## reaction Ru(MeCp)2* → Ru(cyclo[C(CH2)CHCHCHCH])(MeCp)* + H* on Ru(0001) precovered with 7.5 NH per nm², A = 1.59 nm²
harmonic transition-state theory on RPBE//rev-vdW-DF2 results
remark: the layer has a lower arrangement that the search missed; may be too fast, as any rise to the separated fragments isn't counted; the reactant is unbound in this method, so this means little
log10 of the forward rate constant in s⁻¹ (200 °C): -7.5
log10 of the forward rate constant in s⁻¹ (300 °C): -4.0
log10 of the forward rate constant in s⁻¹ (400 °C): -1.5